DFT results

[RPBE//rev-vdW-DF2] Ti(CH₂)(CH₃)(a) → Ti(CH₃)(a) + CH₂(a) on the Si-terminated (111) surface of TiSi₂ with the C54 structure: intrinsic activation energy of the surface step, from the adsorbed reactant = 0.48 eV